Task: estimate the r²SCAN result for Mg3Pt4Al (P4/mmm).
Answer: K0 148 GPa

Task: estimate the r2SCAN+rVV10 result for the (010) surface of AgMgInSe3 (Cm).
Answer: E_surf 0.50 J/m²

Q: What does r2SCAN+rVV10 give for TeY (P6_3/mmc, no. 194)?
A: The calculated density is 6.13 g/cc, the energy relative to competing phases is 19 meV/atom, the cohesive energy of the solid is 4.98 eV atom⁻¹ and the density of states at the Fermi level is 0.63 per eV per atom.

Q: What does r²SCAN give for a neutral Co vacancy in Fe3Co6NiGa2 (P-3m1) (Co-rich)?
A: The energy of formation is 1.37 eV.

Q: What does the study of doping limits (r2SCAN, against HSE06's band edges) give for CaY2S4 (Pnma)?
A: The n-type doping limit below the conduction band minimum is -0.19 eV and the Fermi-level limit for hole doping, measured upward from the top of the valence band is 0.94 eV.

Q: What does r²SCAN give for a (001)-oriented surface of P3SY4 (I4/mmm, no. 139) (remark: on the YP side of (001), N next to Y, H to P and Y)?
A: The kinetic barrier to dissociation of surface-bound NH3 with the r2SCAN meta-GGA is 1.32 eV, the r2SCAN NH3(g) dissociative chemisorption barrier is 0.42 eV, the DFT-r2SCAN energy of side-by-side NH3 dissociation products is 0.40 eV and the r2SCAN transition-state energy for NH3 dissociation is 0.424 eV.

Q: What does r2SCAN, of the electrons alone, at long wavelengths give for hafnon (HfO4Si)?
A: The birefringence is 0.052 and the optical index n is 1.925.

Q: What does r²SCAN give for Lu12OsTa3O28 (C2)?
A: The calculated density is 9.77 g/cc, the energy relative to competing phases is 10 meV/atom and the cohesive energy of the solid is 7.22 eV atom⁻¹.

Task: estimate the HSE result for BGaO3 (P3_121, no. 152).
Answer: E_f -2.21 eV atom⁻¹

Q: What does r²SCAN give for Pd6ZnZr (P4/mmm, no. 123)?
A: The elastic shear modulus is 56 GPa and the Young's modulus E is 152 GPa.

Task: estimate the r²SCAN result for Gd2Si2O7 (P-1).
Answer: equilibrium crystal shape (ECS) elongation 1.508, flatness of the minimum-surface-energy crystal shape 1.04, percentage of total facet area from the dominant form in the equilibrium morphology 31 %, Wulff-averaged surface energy 1.11 J/m², energy of formation for a particle 5 nanometres in size -3.326 eV atom⁻¹ and Wadell sphericity of the Wulff polyhedron 0.87

Task: estimate the r²SCAN result for AcPdSi3 (I4mm, no. 107).
Answer: E_f -0.68 eV atom⁻¹

Q: What does r²SCAN give for the (20-1) surface of LiSr2Ge2 (C2/m) (remark: on (20−1), with the saddle 0.05 eV below the gas)?
A: The r2SCAN NH3(g) dissociative chemisorption barrier is 0.00 eV.

Q: What does r²SCAN give for a (101)-oriented surface of Cd3Hg8RuTe12 (P1, no. 1)?
A: The E_surf is 0.23 J/m².

Task: estimate the r²SCAN result for epsilon-Cu3Sb (Pmmn, no. 59).
Answer: K0 99 GPa

Q: What does r2SCAN+rVV10 give for CdP2Si (P-4m2, no. 115) (face: (0 0 1))?
A: The Wulff-averaged surface energy is 0.80 J/m², the percentage of total facet area from the dominant form in the equilibrium morphology is 61 %, the flatness of the minimum-surface-energy crystal shape is 1, the equilibrium crystal shape (ECS) elongation is 1.08, the Wadell sphericity of the Wulff polyhedron is 0.93 and the energy of formation for a particle 5 nanometres in size is -0.040 eV atom⁻¹.

Task: estimate the r²SCAN result for Cd24O32TiZn7 (Cm, no. 8).
Answer: calculated density 6.37 g/cc, energy relative to competing phases 57 meV/atom, cohesive energy of the solid 3.42 eV atom⁻¹ and density of states at the Fermi level 0.05 per eV per atom

Task: estimate the r2SCAN+rVV10 result for La2Se4Sr (I-42d, no. 122).
Answer: volume 27.1 Å^3/atom

Q: What does HSE give for Ga4AsP3 (P-43m)?
A: The magnetic moment per atom is 0.00 μB per atom.

Task: estimate the r²SCAN result for HfTa3C2 (P3m1).
Answer: Wulff-averaged surface energy 2.50 J/m², flatness of the minimum-surface-energy crystal shape 1.09, equilibrium crystal shape (ECS) elongation 1, Wadell sphericity of the Wulff polyhedron 0.88 and energy of formation for a particle 5 nanometres in size -0.379 eV atom⁻¹

Q: What does r2SCAN+rVV10 give for Bi2BrLuO4 (P4/mmm, no. 123)?
A: The E_f is -2.20 eV atom⁻¹.

Task: estimate the r2SCAN+rVV10 result for Ac2InTe (R-3m, no. 166).
Answer: calculated density 7.48 g/cc, cohesive energy of the solid 4.32 eV atom⁻¹ and density of states at the Fermi level 0.486 per eV per atom

Task: estimate the HSE06+D3 result for Ag2SSe2Sn (Cmc2_1, no. 36).
Answer: magnetic moment per atom 0.00 μB per atom

Q: What does r²SCAN give for interstitial Ag in Sc4In2O9 (P-3c1) (remark: may include the filling of a band, with the framework broken)?
A: The Ag–host binding energy for a single guest atom is -5.84 eV.

Task: estimate the r²SCAN result for Ga3Pd7 (C2/m, no. 12).
Answer: magnetic moment per atom 0.00 μB per atom

Q: What does r²SCAN give for a (011)-oriented surface of AlCo2Pr2 (Immm, no. 71)?
A: The E_surf is 0.97 J/m².

Task: estimate the r2SCAN+rVV10 result for a (310)-oriented surface of As3Ba4 (I-43d, no. 220).
Answer: E_surf 0.58 J/m²

Q: What does r²SCAN give for a (101)-oriented surface of Pd2SbSr2 (C2/c, no. 15)?
A: The electron work function is 3.21 eV.

Task: estimate the r2SCAN+rVV10 result for K2Li2SnTe4 (Fmm2, no. 42).
Answer: volume 31.2 Å^3/atom

Task: estimate the r²SCAN result for Mg3O6Te (R-3, no. 148).
Answer: K0 139 GPa

Q: What does PBE0 give for Ag3Ca3F18InLa2 (P3, no. 143)?
A: The E_f is -3.28 eV atom⁻¹.

Task: estimate the r²SCAN result for Ba3Cd9In2 (Immm, no. 71).
Answer: volume 28.3 Å^3/atom